Computed values

Calculations on a surface Si atom (bonded to H and 3 N; 0.2 Å below the adsorbate-free surface's top heavy atom; one of 2 alike) beside reacted Si2H6 (split into SiH2 (on N and Si), H (on Si) and SiH3 (on N and Si)) on pristine (0001) facet of β-phase Si3N4 (0.67 nm⁻² coverage) with r²SCAN+rVV10 (remark: the surface is metastable, as it has a lower form; other products may be lower) yield a bond length Si-H of 1.46 Å, a shortest bond length Si-N of 1.73 Å and a longest bond length Si-N of 1.81 Å. With r²SCAN+rVV10, we obtain for a Si atom (in C4H13N2Si; bonded to H and 2 N, and to N of the surface) of the adsorbed product of the step N-H* + SiH(NMe2)3 → N-SiH(NMe2)2* + HNMe2 on TiN(111) with a complete NH monolayer at the would-be N positions (1.08 nm⁻² coverage) (remark: an idealized termination; the product may have lower forms) a bond length Si-H of 1.49 Å, a shortest bond length Si-N of 1.75 Å, a longest bond length Si-N of 1.76 Å, a bond length Si-N (to the surface) of 1.71 Å and a height above the adsorbate-free surface's top heavy atom of 1.8 Å. With r²SCAN+rVV10, we obtain for a Si atom (in C4H13N2Si; bonded to H and 2 N, and to O of the surface) of the adsorbed product of the step SiH(NMe2)3 → SiH(NMe2)2* + NMe2* on bare m-HfO2(-111) surface (0.76 nm⁻² coverage) (remark: the product may have lower forms) a bond length Si-H of 1.49 Å, a shortest bond length Si-N of 1.79 Å, a longest bond length Si-N of 1.80 Å, a bond length Si-O (to the surface) of 1.61 Å and a height above the adsorbate-free surface's top heavy atom of 1.4 Å. With r²SCAN+rVV10, we obtain for a Si atom (bonded to 2 H and 2 N) of intact adsorbed SiH2(NHtBu)2 on bare Ru(0001) (coverage 0.63 per nm²) (remark: at best metastable, as a reacted form is lower) a bond length Si-H of 1.48 Å, a shortest bond length Si-N of 1.72 Å, a longest bond length Si-N of 1.73 Å and a height above the adsorbate-free surface's top heavy atom of 4.9 Å.